Computed values

Q: What does SevenNet-l3i5 (machine-learned potential) give for AgNi2AlO4 (I-42m) (+1.2% biaxial strain in the (110) plane)?
A: The lowest ω_opt(Γ) (< 0 if imaginary) is 49.55 cm-1.